{"formula": "TeO2", "case": "(001) film, about 9 Å thick, with Se for the outermost Te", "xc": "PW91", "IP [eV]": 6.2}
{"formula": "Ga2PAs (11-20)", "sg": "R3m", "case": "film 3.9 angstroms in thickness", "xc": "PBE", "IP [eV]": 5.2}
{"formula": "MoSeTe", "sg": "Cm", "case": "two-dimensional structure, 1 ML", "xc": "LDA", "remark": "doubtful", "IP [eV]": 5.1}
{"formula": "Ba3GaN3 (barium gallium nitride)", "case": "thin film exposing the (0001) face, approximately 8 Å thick, indexed in the ordered unit cell, with Al on the outermost Ga sites", "xc": "PBE", "IP [eV]": 2.9}
{"formula": "WTeS", "sg": "C2/m", "case": "two-dimensional structure, N = 2 layers", "xc": "LDA", "IP [eV]": 4.9}
{"formula": "CaCd2As2", "sg": "P-3m1", "case": "(11-20) surface, 8.7 Å film", "xc": "WC", "IP [eV]": 4.2}
{"formula": "MoTe2", "case": "sheet", "xc": "PBEsol", "IP [eV]": 5.0}
{"formula": "BaBiO2Cl (100)", "sg": "Cmcm", "case": "film 11.6 angstroms in thickness", "xc": "r2SCAN+D3(BJ)", "IP [eV]": 6.2}